At the DFT-r2SCAN level, Li4Sn (space group R-3m) shows a phonon-limited resistivity at 300 K along the most conductive direction (r2SCAN) of 34.96 μΩ cm.

At the DFT-r2SCAN level, Tl2Sc3Te6 (space group C2/m, monoclinic) shows a phonon-limited resistivity at 300 K along the most conductive direction (r2SCAN) of 45.82 μΩ cm.

According to DFT-r2SCAN, Ba3Ag3Zn (space group Cmcm) has a phonon-limited resistivity at 300 K along the most conductive direction (r2SCAN) of 118.23 μΩ cm, a maximum-to-minimum directional resistivity ratio from the r²SCAN functional of 1.77, a r2SCAN electron-phonon resistivity at 77 K in the Ziman approximation of 33.07 μΩ cm, a phonon-limited temperature coefficient of resistivity α (r2SCAN, 300 K) of 0.338 % per K, an electron momentum relaxation time at 300 K (Drude model) of 7.89 fs and a plasma energy ħω_p (r2SCAN) of 2.10 eV.

According to DFT-r2SCAN, LaAu2Al3 (space group C2/m) has a phonon-limited resistivity at 300 K along the most conductive direction (r2SCAN) of 15.49 μΩ cm.

At the DFT-r2SCAN level, SrCu3As2 (space group C2/m) shows a phonon-limited resistivity at 300 K along the most conductive direction (r2SCAN) of 25.38 μΩ cm.

According to DFT-r2SCAN, ZrZn (space group Pm-3m) has a phonon-limited resistivity at 300 K along the most conductive direction (r2SCAN) of 28.21 μΩ cm, a maximum-to-minimum directional resistivity ratio from the r²SCAN functional of 1.00, a r2SCAN electron-phonon resistivity at 77 K in the Ziman approximation of 5.11 μΩ cm, a phonon-limited temperature coefficient of resistivity α (r2SCAN, 300 K) of 0.353 % per K, an electron transport lifetime τ_tr at 300 K (Drude model, r2SCAN) of 49.3 fs and a plasma energy ħω_p (r2SCAN) of 1.87 eV.

At the DFT-r2SCAN level, BaPd5Ge3 (space group Cmcm, orthorhombic) shows a phonon-limited resistivity at 300 K along the most conductive direction (r2SCAN) of 34.71 μΩ cm.

According to DFT-r2SCAN, MoPt2Si3 (space group Pmc21, orthorhombic) has a phonon-limited resistivity at 300 K along the most conductive direction (r2SCAN) of 16.25 μΩ cm.

According to DFT-r2SCAN, Pt3Si (space group C2/m) has a phonon-limited resistivity at 300 K along the most conductive direction (r2SCAN) of 22.43 μΩ cm.

At the DFT-r2SCAN level, Y6ScS8 (space group Fm-3m, cubic) shows a phonon-limited resistivity at 300 K along the most conductive direction (r2SCAN) of 30.00 μΩ cm.

According to DFT-r2SCAN, Sr2AgAl3 (space group Cm, monoclinic) has a phonon-limited resistivity at 300 K along the most conductive direction (r2SCAN) of 33.71 μΩ cm.

According to DFT-r2SCAN, NaZnGe (space group Imm2, orthorhombic) has a phonon-limited resistivity at 300 K along the most conductive direction (r2SCAN) of 93.81 μΩ cm, a maximum-to-minimum directional resistivity ratio from the r²SCAN functional of 1.12, a r2SCAN electron-phonon resistivity at 77 K in the Ziman approximation of 21.56 μΩ cm, a phonon-limited temperature coefficient of resistivity α (r2SCAN, 300 K) of 0.343 % per K, an electron transport lifetime τ_tr at 300 K (Drude model, r2SCAN) of 4.5 fs and a plasma energy ħω_p (r2SCAN) of 3.30 eV.

At the DFT-r2SCAN level, Sc8TiN6 (space group R-3, rhombohedral) shows a phonon-limited resistivity at 300 K along the most conductive direction (r2SCAN) of 20.41 μΩ cm.

At the DFT-r2SCAN level, Y3ZrN4 (space group Cmmm, orthorhombic) shows a phonon-limited resistivity at 300 K along the most conductive direction (r2SCAN) of 16.22 μΩ cm.

At the DFT-r2SCAN level, Zr2Ge (space group I4/mcm, tetragonal) shows a phonon-limited resistivity at 300 K along the most conductive direction (r2SCAN) of 12.26 μΩ cm.

According to DFT-r2SCAN, Hf4AlC3 (space group P63/mmc, hexagonal) has a phonon-limited resistivity at 300 K along the most conductive direction (r2SCAN) of 14.70 μΩ cm, a maximum-to-minimum directional resistivity ratio from the r²SCAN functional of 4.61, a r2SCAN electron-phonon resistivity at 77 K in the Ziman approximation of 2.71 μΩ cm, a phonon-limited temperature coefficient of resistivity α (r2SCAN, 300 K) of 0.398 % per K, an electron transport lifetime τ_tr at 300 K (Drude model, r2SCAN) of 22.1 fs and a plasma energy ħω_p (r2SCAN) of 3.33 eV.

At the DFT-r2SCAN level, CdI2-type TiTe2 shows a phonon-limited resistivity at 300 K along the most conductive direction (r2SCAN) of 62.54 μΩ cm, a maximum-to-minimum directional resistivity ratio from the r²SCAN functional of 7.57, a r2SCAN electron-phonon resistivity at 77 K in the Ziman approximation of 15.24 μΩ cm, a phonon-limited temperature coefficient of resistivity α (r2SCAN, 300 K) of 0.354 % per K, an electron transport lifetime τ_tr at 300 K (Drude model, r2SCAN) of 9.8 fs and a plasma energy ħω_p (r2SCAN) of 2.38 eV.

According to DFT-r2SCAN, HfTa3C4 (space group Pm-3m, cubic) has a phonon-limited resistivity at 300 K along the most conductive direction (r2SCAN) of 19.74 μΩ cm, a maximum-to-minimum directional resistivity ratio from the r²SCAN functional of 1.00, a r2SCAN electron-phonon resistivity at 77 K in the Ziman approximation of 3.19 μΩ cm, a phonon-limited temperature coefficient of resistivity α (r2SCAN, 300 K) of 0.396 % per K, an electron transport lifetime τ_tr at 300 K (Drude model, r2SCAN) of 4.5 fs and a plasma energy ħω_p (r2SCAN) of 7.43 eV.

According to DFT-r2SCAN, Hf3TiIn2C2 (space group P3m1) has a phonon-limited resistivity at 300 K along the most conductive direction (r2SCAN) of 9.22 μΩ cm.

At the DFT-r2SCAN level, Zr5TaC6 (space group C2/m, monoclinic) shows a phonon-limited resistivity at 300 K along the most conductive direction (r2SCAN) of 17.01 μΩ cm.

At the DFT-r2SCAN level, rock-salt ThN (space group Fm-3m) shows a phonon-limited resistivity at 300 K along the most conductive direction (r2SCAN) of 21.19 μΩ cm, a maximum-to-minimum directional resistivity ratio from the r²SCAN functional of 1.00, a r2SCAN electron-phonon resistivity at 77 K in the Ziman approximation of 2.62 μΩ cm, a phonon-limited temperature coefficient of resistivity α (r2SCAN, 300 K) of 0.391 % per K, an electron transport lifetime τ_tr at 300 K (Drude model, r2SCAN) of 5.2 fs and a plasma energy ħω_p (r2SCAN) of 6.67 eV.

According to DFT-r2SCAN, Ba12PtAu6 (space group R-3, rhombohedral) has a phonon-limited resistivity at 300 K along the most conductive direction (r2SCAN) of 140.42 μΩ cm.

According to DFT-r2SCAN, HfTiN (space group Cmmm) has a phonon-limited resistivity at 300 K along the most conductive direction (r2SCAN) of 16.83 μΩ cm, a maximum-to-minimum directional resistivity ratio from the r²SCAN functional of 3.16, a r2SCAN electron-phonon resistivity at 77 K in the Ziman approximation of 3.12 μΩ cm, a phonon-limited temperature coefficient of resistivity α (r2SCAN, 300 K) of 0.422 % per K, an electron transport lifetime τ_tr at 300 K (Drude model, r2SCAN) of 10.9 fs and a plasma energy ħω_p (r2SCAN) of 3.81 eV.

At the DFT-r2SCAN level, Zr4Ga2S (space group C2/m, monoclinic) shows a phonon-limited resistivity at 300 K along the most conductive direction (r2SCAN) of 41.77 μΩ cm.